Crystal & Case & Theory & Remark & Energy of the segregated solute minus that of the solute on a substitutional site in bulk TiN [eV] \\
\hline
Cu substituting for Ti at the Σ3 (112)[1-10] symmetric tilt grain boundary in rock-salt TiN & substituting for Ti 1.2 Å from the boundary plane, one solute atom per 0.88 nm² & r²SCAN & not checked against measurements & -0.89 \\